Task: estimate the PET-OMat-S (machine-learned potential) result for AlSb (Cmcm) (uniaxial strain ∥ [010]: -1.5%).
Answer: lowest q = 0 optical phonon frequency ν_opt (minus sign if imaginary) 45.52 cm-1

Task: estimate the SevenNet-l3i5 (machine-learned potential) result for Ag3Ni3Fe2 (P4mm).
Answer: lowest q = 0 optical phonon frequency ν_opt (minus sign if imaginary) -34.60 cm-1

Task: estimate the BLYP result for half-Heusler BiPdY (F-43m).
Answer: lowest q = 0 optical phonon frequency ν_opt (minus sign if imaginary) 115.6 cm-1

Task: estimate the MACE-MPA-0 (machine-learned potential) result for VNb4C2N3 (P-6m2).
Answer: lowest q = 0 optical phonon frequency ν_opt (minus sign if imaginary) 87.98 cm-1

Task: estimate the MACE-MPA-0 (machine-learned potential) result for Nb2WHfO8 (Pmmm) (remark: doubtful: it relaxed to a cell whose proportions differ from the given one's by over 8%).
Answer: lowest q = 0 optical phonon frequency ν_opt (minus sign if imaginary) -54.38 cm-1

Q: What does r2SCAN+D3(BJ) give for WMoS4 (P-6m2)?
A: The lowest q = 0 optical phonon frequency ν_opt (minus sign if imaginary) is 29.27 cm-1.

Q: What does DFT-LDA give for HgCdSSe (P3m1)?
A: The lowest q = 0 optical phonon frequency ν_opt (minus sign if imaginary) is 23.70 cm-1.

Q: What does DFT-LDA give for SnCdI4 (C2/m)?
A: The lowest q = 0 optical phonon frequency ν_opt (minus sign if imaginary) is 36.55 cm-1.